Simulation summary

## As2S5 in C2/c
DFT-HSE06 results
electronic permittivity: 6.31
refractive index: 2.51
birefringence: 0.858
reflectance below the gap: 0.185
electronic polarisability: 26.9 Å³ per formula unit
experimental value: As2S5 (amorphous): refractive index = 2.2 (at 633 nm)